missing O atom with H added, near the boundary of amorphous Al₂O₃ on amorphous SiO₂, 2.6 Å into the amorphous Al2O3 from interface 1 by HISS (remark: one site in one model; includes a wider rearrangement of the stack; an unsure charge correction; the same calculation in HSE06 missed its lab check) -> +1/-1 trap level above the valence band edge of amorphous Al₂O₃ 5.46 eV
N on O's site near the interface of amorphous Al2O3 on amorphous InGaZnO4, 0.6 Å into the amorphous InGaZnO4 from interface 2, at a site bonded to 1 Al + 1 Ga + 1 In by HSE06 (remark: one site in one model; a metastable level; the glass itself may hold the carrier; includes a wider rearrangement of the stack; not converged with the cell's size; an unsure charge correction; its depth differs with its charge; this method missed its lab check) -> +4/+3 trap level above the valence band edge of amorphous Al₂O₃ 2.43 eV, CTL (+4/+3) depth below the a-Al₂O₃ CBM 3.01 eV